Co4AgSe8 [I-4m2], neutral Se interstitial, 26-atom cell, from the pure elements by AM05 (remark: doubtful: it includes the strain energy of another functional's geometry) → formation energy E_f 0.41 eV